{"formula": "pristine Cu(111)", "case": "Br atom (bonded to 3 Cu of the surface) of reacted BrF3 (split into Br (on Cu) and 3 × F (on Cu)), coverage = 1.14/nm2", "xc": "r2SCAN+rVV10", "remark": "other products may be lower", "length of the shortest bond from bromine to surface copper [Å]": 2.46, "maximum Br–Cu bond distance to the substrate [Å]": 2.50, "height h above the top non-H atom of the adsorbate-free slab [Å]": 2.0}